CsTiSeS2 (P-1, no. 2), (100) surface, 5.4 Å thick | HSEsol+SOC | CBM depth below vacuum 3.27 eV
KAg2VO4 (I-42m, no. 121), (100) surface, 8.7 Å thick | r²SCAN+D3(BJ)-ATM | CBM depth below vacuum 4.08 eV
Cs2Al2P2S (C2/m, no. 12), (010) surface, 4.0 Å thick | DFT (LDA) | CBM depth below vacuum 1.88 eV
Cs2CaCdI6 (P-3m1, no. 164), (10-10) surface, 7.1 Å thick | DFT-PBEsol | CBM depth below vacuum 2.81 eV
SrBeSbH (P3m1, no. 156), (11-20) surface, 12.6 Å thick | DFT-HSE06 | CBM depth below vacuum 2.85 eV
Ge3AsP2 (C2/m, no. 12), nanosheet, 1L | sX-LDA | CBM depth below vacuum 3.94 eV
At (Cmce), sheet, 4 layers | r²SCAN+D3(BJ) | CBM depth below vacuum 5.01 eV
La2TaN3O (Immm, no. 71), (100) surface, 5.9 Å thick | r²SCAN+rVV10 | CBM depth below vacuum 1.95 eV
Na4InBr5, (100)-cut slab, ~14 Å slab cut parallel to the {310} planes of the cubic parent structure | DFT-r2SCAN | CBM depth below vacuum 1.65 eV
BaPdCl4 (Pbcn, no. 60), (010) surface, 18.6 Å thick | HISS | CBM depth below vacuum 3.60 eV
PdS (P4_2/mmc, no. 131), (101) surface, 9.1 Å thick | HISS | CBM depth below vacuum 4.79 eV
TlNiO3 (Pnma, no. 62), (001) surface, 5.2 Å thick | DFT-r2SCAN | CBM depth below vacuum 5.88 eV
TaVMo2O11 (R3m, no. 160), nanosheet, 1L | r²SCAN+D3(BJ) (remark: doubtful) | CBM depth below vacuum 7.41 eV
CdZnS2 (Pmn21), (110) surface, 10.2 Å film | DFT-HSE06 | CBM depth below vacuum 3.74 eV
SnHgS2 (P-3m1), (10-10) surface, 12.6 Å film | SOGGA | CBM depth below vacuum 5.07 eV
TlGaO2 (Ima2, no. 46), (010) surface, 8.0 Å thick | DFT-PBEsol | CBM depth below vacuum 2.82 eV
In2PAs (Pmn2_1, no. 31), (100) surface, 8.5 Å thick | DFT-HSE06 | CBM depth below vacuum 3.77 eV
InP (P4_2/mnm, no. 136), (100) surface, 10.8 Å thick | DFT-r2SCAN | CBM depth below vacuum 3.98 eV; vs observed: InP (F-43m): electron affinity 4.3 eV ((100) face, cleaned and annealed surface, UV photoemission)
TiSn3S2Se6 (Cm, no. 8), nanosheet, 1L | MS-B86bl | CBM depth below vacuum 5.61 eV
Ba2Y2O5 (C2/m, no. 12), (010) surface, 8.5 Å thick | DFT (LDA) | CBM depth below vacuum 0.67 eV
CaS2C2O6F6 (R-3), sheet, 1 layer | HSE06+D3 (remark: doubtful: two programs disagree under rVV10) | CBM depth below vacuum 0.84 eV
InSb3STe5 (Cm), sheet, 1 layer | HISS (remark: doubtful) | CBM depth below vacuum 4.56 eV
LiZrRhSn (F-43m, no. 216), (110) surface, 4.5 Å thick | DFT-HSE06 | CBM depth below vacuum 2.58 eV
rock-salt ZnO (Fm-3m), (110) surface, 6.0 Å film | DFT-r2SCAN | CBM depth below vacuum 4.87 eV; vs observed: ZnO (P63mc): electron affinity 4.2 eV (approximate)
HgTeCl (P-1, no. 2), nanosheet, 1L | r²SCAN+D3(BJ)+SOC | CBM depth below vacuum 4.04 eV
ZnMoF6 (R-3, no. 148), (11-20) surface, 10.4 Å thick | r²SCAN+rVV10 | CBM depth below vacuum 6.08 eV
Cd2ZnSeTe2 (I-4m2, no. 119), (100) surface, 4.4 Å thick | rVV10 | CBM depth below vacuum 3.78 eV
Na3HoCl6 (P21/c), (001) surface, 5.0 Å film | DFT-PBEsol | CBM depth below vacuum 5.31 eV
orthorhombic GdVO3, (100) surface, 8.4 Å thick | DFT-r2SCAN (remark: not the ground state) | CBM depth below vacuum 3.13 eV
BaCeN2 (P6_3/mmc, no. 194), (11-20) surface, 9.1 Å thick | DFT-r2SCAN | CBM depth below vacuum 1.09 eV
Pb3Sn2SSe4 (I4/mmm), (100) surface, 8.5 Å film | DFT (LDA) | CBM depth below vacuum 3.86 eV
Ga4AlAsSb4 (Cm, no. 8), (010) surface, 4.3 Å thick | DFT-HSE06 | CBM depth below vacuum 3.61 eV